Mo3VS4Te4 [Imm2], neutral tellurium antisite on the molybdenum site (3-fold site), calculated in a cell of 24 atoms
functional: r2SCAN+rVV10
electronic density of states near the Fermi level (within about 0.4 eV): 0.476 states/eV per atom

Al2AsBi [I-42d], (110) face, 8.5 Å thick layer
functional: rev-vdW-DF2
EA: 4.19 eV

InSn3Se4 [P4/mmm], neutral Se vacancy (next to 4 In and 2 Sn), 32-atom cell
functional: PBEsol
electronic density of states near the Fermi level (within about 0.4 eV): 0.235 states/eV per atom

Ti3Ru [P4/mmm], (110) face, 8.6 Å thick layer
functional: PBEsol
surface energy per unit area: 2.09 J m⁻²

Y3Ge2 [P4/mbm], (100) face, 3.8 Å thick layer
functional: r2SCAN+D3(BJ)
surface energy per unit area: 1.60 J m⁻²

Mg3Ir2RhIn3 [P-62m], neutral boron at an interstitial site, relative to the pure elements, supercell of 27 atoms
functional: PET-OMat-S (machine-learned potential)
formation enthalpy: -0.69 eV

LaCuS2 [P3m1], (11-20) face, 10.1 Å thick layer
functional: HSE06
calculated lowest direct bandgap: 2.788 eV

Hf4SSe6Te [P3m1], I substituting for Se (site 6 of 6), 1 in 24
functional: HSE03
electronic density of states near the Fermi level (within about 0.4 eV): 0.190 states/eV per atom

Mg2MnPd3 [P-3m1], neutral palladium antisite on the manganese site, calculated in a cell of 36 atoms
functional: PBEsol
remark: not the ground state
electronic density of states near the Fermi level (within about 0.4 eV): 0.432 states/eV per atom
spin polarisation of the electronic states near the Fermi level: -20.26 %
net spin magnetisation per cell: 21.85 μB
largest on-site spin moment: 3.938 μB

ScPdIn2 [Cmcm]
functional: PBEsol
remark: without LO-TO splitting
maximum zone-center phonon frequency (no LO-TO splitting): 198 cm^-1

B3 beryllium sulfide, bromine on the sulfur site, 3.7% Br-doped
functional: HSE06
remark: doubtful
net spin magnetisation per cell: 0.000 μB
largest on-site spin moment: 0.000 μB

La2Pd4ZnAl3 [C222], neutral missing lanthanum atom, calculated in a cell of 30 atoms
functional: PBEsol
electronic density of states near the Fermi level (within about 0.4 eV): 0.647 states/eV per atom